DFT results

## Ti6AuSb [Pm-3, no. 200]
DFT-r2SCAN results
Sb quadrupolar coupling magnitude: 1.53 MHz
highest zero-field quadrupole resonance frequency of the Sb nuclei: 0.458 MHz

## Co2PtS4 [Fd-3m, no. 227]
DFT-r2SCAN results
Fermi-level DOS including spin-orbit effects: 0.44 per eV per atom
cohesive energy including spin-orbit coupling: 4.18 eV atom⁻¹

## C14 ScOs2
DFT-r2SCAN results
interband imaginary permittivity ε″ at 0.5 eV: 95
interband imaginary permittivity ε″ at 0.75 eV: 66
interband imaginary permittivity ε″ at 1 eV: 45
interband imaginary permittivity ε″ at 1.25 eV: 40
interband imaginary permittivity ε″ at 1.5 eV: 37
interband imaginary permittivity ε″ at 2 eV: 34

## DySnGe [Cmcm, no. 63]
DFT-r2SCAN results
Dy 5d PDOS at E_F (states/eV/Dy atom): 0.50
Sn 5s PDOS at E_F (states/eV/Sn atom): 0.034
Sn 5p PDOS at E_F (states/eV/Sn atom): 0.38
Ge 4s PDOS at E_F (states/eV/Ge atom): 0.022
Ge 4p PDOS at E_F (states/eV/Ge atom): 0.22

## Mg5Ga2Sn [I4/mcm, no. 140]
DFT-r2SCAN results
average Bader charge of Mg: 1.47 e
average Bader charge of Ga: -2.29 e
average Bader charge of Sn: -2.80 e

## YbTe2 [P4/nmm, no. 129]
DFT-HSE06 results
calculated energy gap: 0.00 eV

## CaMgAu4Zn2 [R-3m, no. 166]
DFT-r2SCAN results
enthalpy of formation: -0.48 eV atom⁻¹

## CaSn2Sb2 [R-3m, no. 166]
r2SCAN+rVV10 results
Ca 3d PDOS at E_F (states/eV/Ca atom): 0.019
Sn 5s PDOS at E_F (states/eV/Sn atom): 0.021
Sn 5p PDOS at E_F (states/eV/Sn atom): 0.052
Sb 5s PDOS at E_F (states/eV/Sb atom): 0.010
Sb 5p PDOS at E_F (states/eV/Sb atom): 0.037